## SiGe [Pmma], +1.2% biaxial strain in the (100) plane
PET-MAD-S 1.6 (machine-learned potential) results
strain energy: 3.011 meV per atom
mean in-plane stress σ_∥ (positive = tensile): 1.886 GPa

## high quartz (silica), (0001) in-plane biaxial strain of +1.2%
DFT-PBE results
strain energy: 1.748 meV per atom
mean in-plane stress σ_∥ (positive = tensile): 1.754 GPa

## ordered WSe₁.₅S₀.₅ [Cm, monoclinic], (100) in-plane biaxial strain of +3%
PET-OMat-S+D3(BJ) (machine-learned potential) results
strain energy: 24.00 meV per atom
mean in-plane stress σ_∥ (positive = tensile): 6.391 GPa

## AgCuAu2Sn2 [Cmcm], +2.4% biaxial strain in the (001) plane, other dimensions held
DFT-PBEsol results
remark: doubtful
strain energy: 15.20 meV per atom

## MgZnHf2O6 [R3], -2.4% biaxial strain in the (0001) plane
DFT-PBEsol results
strain energy: 16.55 meV per atom
mean in-plane stress σ_∥ (positive = tensile): -9.614 GPa

## Zn₃S₂Se [Cc, monoclinic], uniaxial [100] strain of -2.4%
Stillinger-Weber (force field) results
strain energy: 3.656 meV per atom
uniaxial tensile stress (negative in compression): -2.281 GPa

## sodium disilicate [Ccc2, orthorhombic], (001) in-plane biaxial strain of +0.5%
MACE-MPA-0 (machine-learned potential) results
strain energy: 0.328 meV per atom
mean in-plane stress σ_∥ (positive = tensile): 0.725 GPa

## HgAc₄LiGe₂ [R3̄m, rhombohedral], uniaxial [0001] strain of +3%
PET-MAD-S 1.6 (machine-learned potential) results
strain energy: 3.270 meV per atom
uniaxial tensile stress (negative in compression): 0.391 GPa